Computed values

We ran r²SCAN on Cd3HgZn2Se6 (cadmium mercury zinc selenide) [Cm, monoclinic] (on the lattice of Cd3HgZn2S6) and found that its hole conductivity effective mass (directional harmonic mean) is 0.254 m0.

We ran r2SCAN+D3(BJ)-ATM on Al2As3Ga4P3 [P1, triclinic] (-1% uniaxial strain along [010]) (remark: doubtful: the result may have an error that comes from the set-up or the analysis) and found that its hole conductivity effective mass (directional harmonic mean) is 0.238 m0.

We ran LDA on Rb2PtC2 (rubidium platinum carbide) [P-3m1, trigonal] (remark: doubtful) and found that its hole conductivity effective mass (directional harmonic mean) is 0.302 m0.

We ran PBE on CdO7Si2Sn [C2, monoclinic] and found that its hole conductivity effective mass (directional harmonic mean) is 1.894 m0.

When B6N5P [R3, rhombohedral] (-3.6% biaxial strain in the (0001) plane) is calculated with GFN1-xTB (tight binding), the hole conductivity effective mass (directional harmonic mean) is 0.991 m0, the strain energy is 51.62 meV per atom and the average in-plane stress (tensile positive) is -35.94 GPa.

When a nanosheet of Al4S2SeTe is calculated with GLLB-SC, the hole conductivity effective mass (directional harmonic mean) is 0.263 m0.

We ran PBE on HfWO5 (hafnium tungsten oxide) [Pmn21, orthorhombic] (+2% biaxial strain in the (010) plane, other dimensions held) and found that its hole conductivity effective mass (directional harmonic mean) is 4.472 m0 and its average in-plane stress (tensile positive) is 7.171 GPa.

We ran PBEsol on InGa4AlP6 [P3m1] and found that its hole conductivity effective mass (directional harmonic mean) is 0.321 m0.

When Cd3Se2Te2Zn [Cm, monoclinic] (-3% uniaxial strain along [001], other dimensions held) is calculated with GLLB-SC, the hole conductivity effective mass (directional harmonic mean) is 0.245 m0.

We ran PBE+D3(BJ) on Hf2SSe3 [P3m1] (+2.4% uniaxial strain along [11-20]) and found that its hole conductivity effective mass (directional harmonic mean) is 0.253 m0, its strain energy is 4.721 meV per atom and its uniaxial tensile stress (negative in compression) is 2.681 GPa.

When Bi2S3 (bismuth sulfide) [Pnma, orthorhombic] (+2% uniaxial strain along [010]) is calculated with LDA, the hole conductivity effective mass (directional harmonic mean) is 1.145 m0.

When Sc3YAl2N6 (scandium yttrium aluminum nitride) [Cm, monoclinic] is calculated with r²SCAN, the hole conductivity effective mass (directional harmonic mean) is 0.664 m0.

When Sr2TiPbO6 (strontium titanium lead oxide) [P4/mmm, tetragonal] is calculated with LDA (remark: doubtful), the hole conductivity effective mass (directional harmonic mean) is 0.528 m0.

We ran PBE on Pb2SSe2Zn [I-4m2, tetragonal] (on the lattice of Cd2ZnSSe2) (remark: doubtful: the gap is so narrow that the bands may be inverted) and found that its hole conductivity effective mass (directional harmonic mean) is 0.790 m0.

When a nanosheet of InSe (indium selenide) (-1.5% biaxial strain in its plane) is calculated with LDA, the hole conductivity effective mass (directional harmonic mean) is 4.864 m0.

When Li3S3Sb [R3c, rhombohedral] is calculated with PBEsol, the hole conductivity effective mass (directional harmonic mean) is 1.409 m0.

We ran revPBE on Nowotny–Juza AsLiZn and found that its hole conductivity effective mass (directional harmonic mean) is 0.097 m0, its Voigt–Reuss–Hill shear modulus is 38.22 GPa, its E_VRH is 91.76 GPa, its elastic tensor component C11 is 96.45 GPa and its elastic tensor component C12 is 28.32 GPa.

We ran PBEsol on GeSi3 [P2/m, monoclinic] (on the lattice of SnSi3) and found that its hole conductivity effective mass (directional harmonic mean) is 0.145 m0.

When chalcopyrite CuAlS2 [I-42d] is calculated with PBE+D3(BJ), the hole conductivity effective mass (directional harmonic mean) is 0.715 m0. In experiments on it, the hole mass is 1.1 m_e (single crystal, heavy holes, topmost valence band V1, from exciton translation mass 1.0-1.3, exciton reflectivity analysis).

When Pb4SSe2Te [Pm] is calculated with PBEsol, the hole conductivity effective mass (directional harmonic mean) is 0.221 m0.

We ran r2SCAN+rVV10 on ScGaSe2Te [R3m] and found that its hole conductivity effective mass (directional harmonic mean) is 0.597 m0.

We ran r²SCAN on Sc2GaAlO6 (scandium gallium aluminum oxide) [P-6m2, hexagonal] (-1.2% biaxial strain in the (0001) plane) and found that its hole conductivity effective mass (directional harmonic mean) is 1.262 m0, its strain energy is 3.703 meV per atom and its average in-plane stress (tensile positive) is -4.441 GPa.

When S2SeSn4Te [Pm, monoclinic] (+2.4% biaxial strain in the (001) plane) is calculated with optB88-vdW, the hole conductivity effective mass (directional harmonic mean) is 0.969 m0.

When GaAlAs2 (gallium aluminum arsenide) [P3m1, trigonal] is calculated with PBE, the hole conductivity effective mass (directional harmonic mean) is 0.144 m0.

We ran WC on β-CSi (+1.5% uniaxial strain along [110], other dimensions held) and found that its hole conductivity effective mass (directional harmonic mean) is 0.481 m0. Measurements on unstrained CSi (3C, F-43m) find a hole mass of 0.45 m_e.

When Ba2CaTi3O9 (barium calcium titanium oxide) [Cmmm, orthorhombic] (+3.6% shear strain between [001] and [100]) is calculated with AM05, the hole conductivity effective mass (directional harmonic mean) is 1.149 m0.

We ran mBJ on CdAlGaS4 (cadmium aluminum gallium sulfide) [I-4, tetragonal] (-1% biaxial strain in the (110) plane) (remark: doubtful) and found that its hole conductivity effective mass (directional harmonic mean) is 0.753 m0.

When zircon-type O4SiZr (+1.5% biaxial strain in the (100) plane) is calculated with r²SCAN, the hole conductivity effective mass (directional harmonic mean) is 2.308 m0, the strain energy is 7.628 meV per atom and the average in-plane stress (tensile positive) is 7.597 GPa.

When vacancy-ordered double perovskite Cl6Cs2Sn (on the lattice of Tl2SnCl6) is calculated with optB88-vdW (remark: doubtful), the hole conductivity effective mass (directional harmonic mean) is 1.334 m0.

We ran PBEsol on Cd3Sc2O6 (cadmium scandium oxide) [R3m, rhombohedral] and found that its hole conductivity effective mass (directional harmonic mean) is 0.789 m0.

When HfLaNO2 [I212121, orthorhombic] is calculated with LAK, the hole conductivity effective mass (directional harmonic mean) is 1.266 m0.

We ran PBEsol on GeO8Si2Ti [P-1, triclinic] (at 12 GPa) and found that its hole conductivity effective mass (directional harmonic mean) is 1.407 m0.